First-principles data

cubic PaScBa₂O₆ (Fm3̄m) was studied in DFT-r2SCAN, where its EFG Vzz (Ba) equals 0.00 ×10²¹ V/m², its EFG Vzz (Sc) equals 0.00 ×10²¹ V/m², its EFG Vzz (Pa) equals 0.00 ×10²¹ V/m², its EFG Vzz (O) equals -1.52 ×10²¹ V/m², its ηQ(O) equals 0.00 and its absolute value of eQV_zz/h at the oxygen nucleus equals 0.941 MHz.
Within r2SCAN+rVV10, tetragonal GaAs (P4₂/mnm) is found to have a mean Bader atomic volume of gallium of 17.1 Å³ and a mean Bader atomic volume of arsenic of 30.4 Å³.
tetragonal IrBa₂SbN (P4/mmm) was studied in r2SCAN+rVV10, where its lightness (L*) equals 71, its CIE a* equals 6, its b* equals 5 and its chroma in the CIE L*a*b* colour space equals 8.
Within DFT-r2SCAN, rhombohedral Pd₆Sr₂SiB (R3̄m) is found to have an enthalpy of formation of -0.65 eV/atom.